First-principles data

[HSE06 (partly with r²SCAN force constants) + T-matrix and Boltzmann transport] 3C-SiC (F-43m), Zn on C's site, charge +1, 3 unpaired electrons, no free-carrier scattering, 1e20 defects/cm³ (remark: the same calculation in r2SCAN missed its lab check on dopants that give free carriers; the defect's scattering is probably a little low; leaves out scattering by the defect's spin or reorientation; may not be converged in the phonon mesh; from a small supercell, whose images affect the defect strongly): phonon thermal conductivity at 300 K with mean free paths limited to 20 nm by boundary scattering = 29.4 W/(m K), phonon thermal conductivity at 300 K with mean free paths limited to 100 nm by boundary scattering = 63.0 W/(m K), phonon thermal conductivity at 300 K with mean free paths limited to 1000 nm by boundary scattering = 102 W/(m K)